[r²SCAN] KLu₂CuS₄ in Cmcm, no. 63: electrons per atom (filled shells, K 3p) = 6.0, band centre from the valence band top (filled shells, K 3p) = -13.60 eV, electrons per atom (filled shells, Lu 5d) = 1.9, electrons per atom (filled shells, Lu 4f) = 14, band centre from the valence band top (filled shells, Lu 4f) = -4.87 eV, electrons per atom (filled shells, Cu 3d) = 9.7
[r²SCAN shifted to the HSE06 gap] PbAc3Ga5O14 in P321: refractive index at long wavelengths = 1.91, electronic permittivity = 3.65, refractive index at 589 nm = 1.95, birefringence at long wavelengths = 0.023, birefringence at 589 nm = 0.023, Abbe number = 33
[r²SCAN+rVV10 shifted to the HSE06 gap] Ge₂SiF₈ in C2/m, no. 12: refractive index at long wavelengths = 1.55, electronic permittivity = 2.40, refractive index at 589 nm = 1.57, birefringence at long wavelengths = 0.042, birefringence at 589 nm = 0.046, Abbe number = 44
[r²SCAN] Ba₂Mg₅Sn₃ in Ibam, no. 72: mean Bader charge (Ba) = 1.22 e, mean Bader charge (Mg) = 0.95 e, mean Bader charge (Sn) = -2.40 e
[r²SCAN+rVV10] LiPaCl₆ in C2/m, no. 12: calculated least direct gap = 2.77 eV, calculated band gap with spin-orbit coupling = 2.63 eV
[r²SCAN] CuV₂Se₄ in Fd3̄m, no. 227: mean Bader charge (Cu) = 0.50 e, mean Bader charge (V) = 1.40 e, mean Bader charge (Se) = -0.83 e
[r²SCAN] Pd₂Cu₅Zn in Pbam, no. 55: permittivity at 633 nm (ε1) = -14, permittivity at 633 nm (ε2) = 15
[r²SCAN+rVV10] Rb₄Cd₃Cl₁₀ in I4/mmm, no. 139: electron effective mass = 0.46 electron masses
[r²SCAN+rVV10] Cs2CoVSe4 in Fddd: electron mass (along a) = 3.4 m_e, electron mass (along c) = 12 m_e
[r²SCAN] MgZr₄ in I4/m, no. 87: hydrostatic bulk modulus = 80.0 GPa
[r²SCAN+U] MnCrO₃ in P1̄, no. 2: electrons per atom (filled shells, Mn 3d) = 4.9, band centre from the valence band top (filled shells, Mn 3d) = -3.93 eV, electrons per atom (filled shells, Cr 3d) = 4.1, band centre from the valence band top (filled shells, Cr 3d) = -2.55 eV, electrons per atom (filled shells, O 2p) = 5.0, band centre from the valence band top (filled shells, O 2p) = -3.95 eV
[r²SCAN] SrMgPd2Ge2 in P-3m1: volume = 20.2 Å³ per atom
[r²SCAN] Ca₆PdAg₅ in Cmmm, no. 65: resistivity times mean free path along worst axis = 11.1 ×10⁻¹⁶ Ω m²
[r²SCAN] Y4ScPd5 in P4/mmm: absorption of a small sphere in water (400 to 700 nm) = 33 μm²/μm³, absorption of a small sphere in water (700 to 1350 nm) = 7.5 μm²/μm³
[r²SCAN] HoTl in Pm3̄m, no. 221: states at the Fermi level = 0.71 per eV per atom
[r²SCAN] orthorhombic Y(CO₃)(OH): energy above hull = 0.0 meV/atom, cohesive energy = 5.97 eV/atom, density = 3.87 g/cm³
[HSE] NaMoO₂(PO₄) in P2₁/c, no. 14: calculated band gap = 4.17 eV
[r²SCAN] CaCoIrP₂ in I4̄m2, no. 119: states at the Fermi level per eV per atom of its element (Ca 3d) = 0.24, states at the Fermi level per eV per atom of its element (Co 3d) = 0.52, states at the Fermi level per eV per atom of its element (Ir 5d) = 0.31, states at the Fermi level per eV per atom of its element (P 3p) = 0.18
[r²SCAN+rVV10] PdSn₄Se₃ in Pm, no. 6: density = 6.86 g/cm³
[r²SCAN] Ag₄Zn₅Al₂ in P2/m, no. 10: absorption of a small sphere in water (400 to 700 nm) = 9.7 μm²/μm³, absorption of a small sphere in water (700 to 1350 nm) = 2.6 μm²/μm³
[r²SCAN] Sc₈C₄O in R3̄m, no. 166: mean Bader charge (Sc) = 1.55 e, mean Bader charge (C) = -2.24 e, mean Bader charge (O) = -1.54 e
[r²SCAN] MoRu3 in Pmmn: permittivity at 633 nm (ε1) = 1.9, permittivity at 633 nm (ε2) = 41
[r²SCAN+rVV10] NaI·2H2O in P-1: shear modulus = 6.0 GPa, Young's modulus = 16.2 GPa, Poisson ratio = 0.34, density = 2.61 g/cm³, hydrostatic bulk modulus = 17.1 GPa, universal anisotropy index = 0.69; vs measured: density 2.48 g/cm³ (single crystal, directly measured density)
[r²SCAN] Mg₁₆TaAl₁₂ in R3m, no. 160: states at Fermi level with spin-orbit coupling = 0.39 per eV per atom, cohesive energy with spin-orbit coupling = 2.68 eV/atom